DFT results

At the HSE level, the point defect Pt$_{\mathrm{Al}}$ in melt-quenched amorphous O-Zr-Al (18.2 at.% Zr and 18.2 at.% Al, balance O) (mean over sites) (remark: this method missed its lab check; a learned potential made the glass) shows a vertical level above valence band (charge -3 to -2) of 1.96 eV and a vertical level below conduction band (charge -3 to -2) of 3.26 eV.

According to HSE, the point defect Sn$_{\mathrm{Si}}$ in melt-quenched amorphous Si-N-O (40 at.% N and 20 at.% O, balance Si) (mean over sites) (remark: this method missed its lab check in oxides; a learned potential made the glass; often inside a band) has a vertical level above valence band (charge 0 to -1) of 4.70 eV, a vertical level below conduction band (charge 0 to -1) of -0.02 eV, a vertical level above valence band (charge -1 to -2) of 4.76 eV and a vertical level below conduction band (charge -1 to -2) of -0.08 eV.